First-principles data

When Ho on Y's site in Y4Ga2O9 (space group P21/c) (site 4e at 0.24 0.62 0.72, in the growth that favours it most) is calculated with r2SCAN with HSE06 band edges (remark: further charges may be stable), the formation energy with Fermi level at valence band top (charge 0) is 0.12 eV.